1. AlCGaLaMn₂ in P4mm, no. 99: DFT-r2SCAN (remark: doubtful) density of states within about 0.4 eV of the Fermi level 0.424 states/eV per atom, spin polarisation near the Fermi level 26.83 %, largest spin moment on one atom 2.930 μB
2. double perovskite Ba₂MgO₆Te: DFT-r2SCAN volume 13.4 Å³ per atom
3. α-quartz SiO2 in P3221, at 3 GPa: HSE06+BSE binding energy of the lowest direct exciton 1.090 eV, refractive index at 589 nm with excitons 1.629 [lab value: SiO2 (quartz, P3121) at ambient pressure: refractive index 1.553 (at 589.3 nm, 293 K); SiO2 (α-quartz, P3121) at ambient pressure: exciton binding energy 0.6 eV (single crystal, approximate, absorption edge minus first exciton peak)]
4. Al₄N₂PSb in Pm, no. 6: SevenNet-0 (machine-learned potential) (remark: without LO-TO splitting) highest zone-center phonon frequency 518 cm⁻¹
5. CoTa₂ in I4/mcm, no. 140, -3% biaxial strain in the (001) plane, other dimensions held: PET-OMAD-S (machine-learned potential) energy relative to the unstrained cell 44.94 meV/atom, mean in-plane stress, positive in tension -17.38 GPa
6. CoNi3Pd2 in P3m1: DFT-PBEsol density of states within about 0.2 eV of the Fermi level 1.388 states/eV per atom, spin polarisation near the Fermi level -65.79 %, shear modulus (Hill average) 89.00 GPa, Young's modulus (Hill average) 234.8 GPa, elastic constant C11 371.2 GPa, elastic constant C12 155.4 GPa
7. zinc-blende ZnSe in F-43m, +4.5% uniaxial strain along [110], other dimensions held: DFT-PBEsol energy relative to the unstrained cell 12.95 meV/atom, uniaxial stress, positive in tension 4.529 GPa
8. CGe₃NbSi₃ in Pmm2, no. 25: SCAN density of states within about 0.2 eV of the Fermi level 0.410 states/eV per atom
9. Mo₄S₅Se₃ in P3m1, no. 156: rVV10 lowest optical phonon at the zone centre (negative if imaginary) 18.24 cm⁻¹
10. CaAgRhH6 in F-43m, +0.75% uniaxial strain along [001]: DFT-r2SCAN density 4.935 g/cm³, mean distance to the nearest neighbour 1.835 Å, shortest distance from Rh to its first shell of neighbours 1.652 Å, longest distance from Rh to its first shell of neighbours 1.653 Å, mean transverse strain -0.221 %
11. CsH₄In in F4̄3m, no. 216: PET-OMAD-S (machine-learned potential) volume 21.5 Å³ per atom
12. AcBrGeMg in R3̄m, no. 166, at 1 GPa: MACE-MPA-0+D3(BJ) (machine-learned potential) (remark: without LO-TO splitting) highest zone-center phonon frequency 265 cm⁻¹
13. AlPSi in P3m1, no. 156, -4.5% uniaxial strain along [0001]: DD-PBE0 calculated smallest direct gap 1.851 eV
14. PtTe₅ in P2/m, no. 10: DFT-r2SCAN (remark: without LO-TO splitting) highest zone-center phonon frequency 161 cm⁻¹
15. LuO₆PSr₂ in Fm3̄m, no. 225: AM05 hole mass (harmonic mean over directions) 1.504 m_e
16. AlMnOs in P4/nmm, no. 129, -2% uniaxial strain along [100]: PET-OMat-S (machine-learned potential) energy relative to the unstrained cell 4.829 meV/atom, uniaxial stress, positive in tension -6.205 GPa